Simulation summary

Ru2Fe4CoNi5 in I4mm / r2SCAN (remark: doubtful: it includes the strain energy of another functional's geometry) / excess enthalpy over a mechanical mixture of P4/mmm RuFe2Ni3 and P4/mmm RuFe2Co3: 17.98 meV per atom
Ru2Fe4Co5Ni in I4/mmm / PBEsol (remark: doubtful: the cell and its end members may not have kept one structure) / excess enthalpy over a mechanical mixture of P4/mmm RuFe2Ni3 and P4/mmm RuFe2Co3: -14.45 meV per atom